When an O atom (neighbours Ga at 1.82 Å (which has 4 O), Ga at 1.89 Å (3 O), In at 2.06 Å (5 O); 3.01 Å from the defect) at an O vacancy (charge 0; the missing O was bonded to 2 In, 1 Ga and 1 Zn; nearest metals Ga at 1.4 Å, Zn at 1.6 Å, In at 2.5 Å, In at 2.9 Å and Ga at 3.1 Å) in low-density amorphous InGaZnO₄ (5.53 g/cm³) (broadened by 1 eV, energy scale aligned to the experimental peak of ZnO) is calculated with r²SCAN with a full core hole (remark: such values missed their lab check; a learned potential made the glass), the O K-edge onset energy (σ = 0.25 Mb) is 532.44 eV, the O K-edge XAS centroid (528–548 eV) is 538.66 eV, the 1st peak energy in O K-XANES (of 2 peaks) is 535.0 eV and the photon energy of O K-edge absorption peak 2 of 2 is 542.9 eV.